the reaction BH3* → BH2* + H* on Ir(111) precovered with 7.8 Cl per nm², 1.03 nm² cell by harmonic transition-state theory on optB88-vdW//rev-vdW-DF2 (remark: the same calculation in rev-vdW-DF2 missed its lab check on clean surfaces' barriers; the search may have missed a lower arrangement of the layer; any barrier to entering the layer is left out; the saddle is mainly another motion than the bond's breaking; further bonds break past the saddle) => log10 of the reactive sticking coefficient at 300 °C, neglecting site blocking by the layer 0.0
reaction Si3H8* → SiH3SiHSiH3* + H* on Si-terminated C54-TiSi2(111) precovered with 3.9 (Cp) per nm², 1.82 nm² cell by harmonic transition-state theory on rev-vdW-DF2 (remark: this method missed its lab check on clean surfaces' barriers; the layer has a lower arrangement that the search missed; the surface itself rearranges; the layer rearranges into a higher form than its reference, and a lower one may exist; the barrier may be too low, as DFT didn't follow the whole path) => log10 of the reactive sticking coefficient at 300 °C, neglecting site blocking by the layer -19.6
the reaction Mo(CH2CHCH2)Cp(CO)2* → Mo(cyclo[CCHCHCHCH])(CH2CHCH2)(CO)2* + H* on Mo(321) precovered with 1.8 (Cp) per nm², 1.67 nm² cell by harmonic transition-state theory on RPBE//rev-vdW-DF2 (remark: may be too fast, as any rise to the separated fragments isn't counted) => log10 of the reactive sticking coefficient at 300 °C, neglecting site blocking by the layer -4.1
reaction RuCl2(CO)3* → RuCl2(CO)2* + CO* on Ru/Si-terminated CsCl-type RuSi(110) precovered with 16.5 Ru per nm², 0.97 nm² cell by harmonic transition-state theory on rev-vdW-DF2 (remark: this method missed its lab check on clean surfaces' barriers; the surface itself rearranges; the program warned about an electronic state; may be too fast, as any rise to the separated fragments isn't counted) => log10 γ at 300 °C, γ = reaction probability per gas-surface collision 0.0